Calculated properties

With evGW0@r2SCAN, we obtain for orthorhombic H3O2Rb (Cmc21) a theoretical widest gap near the Fermi level of 7.390 eV and a theoretical gap between filled and empty levels of 7.390 eV.
Calculations on rhombohedral ordered Mg0.25Cd0.5Hg0.25Te (R3m) with HISS yield a theoretical band gap of 1.4 eV.
Calculations on Nb substituting for Zr in hexagonal ZrP (P63/mmc) (1 in 16) with r2SCAN yield a substitution energy of 1.4 eV.
With r2SCAN, we obtain for a neutral Al vacancy (site 3 of 3) in tetragonal Al5PtRh4 (P4/mmm) (40-atom cell) a mean outward shift of the defect site's first shell of neighbours of -0.023 Å and a largest shift of a host atom of 0.119 Å.
Calculations on a substitutional In impurity at the Pb site in orthorhombic O3PbRb2 (Pnma) (1 in 4) with HSE06 yield a theoretical gap between filled and empty levels of 1.422 eV, a net spin moment of the cell of 1 μB and a largest spin moment on one atom of 0.877 μB.
Calculations on a neutral O vacancy (next to 4 Nb) in trigonal Mn3Nb6O11 (P-3m1) (40-atom cell, from the pure elements) with r2SCAN+rVV10 (remark: not the ground state; doubtful: it includes the strain energy of another functional's geometry) yield a formation energy of 6.8 eV.
With r2SCAN, we obtain for a (001)-oriented surface of monoclinic CoNi2Sn4 (C2/m) (5.0 Å film) a mean distance to the nearest neighbour of 2.534 Å, a distance between the film's outermost nuclei of 2.779 Å and a shortest distance between two atoms of 2.525 Å.
With r2SCAN, we obtain for a substitutional P impurity at the Te site (site 1 of 2) in monoclinic ordered Cd0.8Hg0.2S0.6Te0.4 (Cm) (1 in 6) a substitution energy of 1.3 eV.
With vdW-DF2, we obtain for a neutral As vacancy (site 1 of 4) in triclinic As4Ga6InSb3 (P1) (28-atom cell, from the pure elements) (remark: doubtful: it includes the strain energy of another functional's geometry) a formation energy of 1.4 eV.
With r2SCAN, we obtain for the (11-20) surface of Co4PtNi (P6/mmm) (6.0 Å film) a density of states within about 0.2 eV of the Fermi level of 0.769 states/eV per atom, a spin polarisation near the Fermi level of -66.25 % and a largest spin moment on one atom of 2.102 μB.
Calculations on a neutral Te vacancy (site 1 of 6) in monoclinic ordered W0.25Mo0.75S0.5Te1.5 (Cm) (24-atom cell) with r2SCAN+rVV10 (remark: doubtful) yield a net spin moment of the cell of 0.222 μB and a largest spin moment on one atom of 0.156 μB.
Calculations on a (010)-oriented surface of orthorhombic BaCu2Si (Pmmn) (13.1 Å film) with r2SCAN yield a mean distance to the nearest neighbour of 2.568 Å, a distance between the film's outermost nuclei of 11.92 Å and a shortest distance between two atoms of 2.336 Å.